Simulation summary

Q: What does LDA give for Pd2CuSn (space group Fm-3m)?
A: The cell volume per atom is 15 Å³/atom.

Task: estimate the r2SCAN+D3(BJ) result for CBr4N2S3 (space group Pna21) (at 2 GPa).
Answer: unit cell dimension a 7.324 Å, unit-cell parameter b 12.18 Å, unit cell dimension c 9.530 Å, density 3.562 g cm⁻³, mean nearest-neighbor separation 1.886 Å and minimum first-shell coordination distance d_min of Br 2.216 Å

Task: estimate the HSEsol result for a 2D sheet of ordered W0.5Mo0.5S2.
Answer: calculated E_g^dir 2.182 eV

Task: estimate the HSE06 result for BaSr3Zr4O12 (space group Amm2).
Answer: calculated E_g^dir 4.976 eV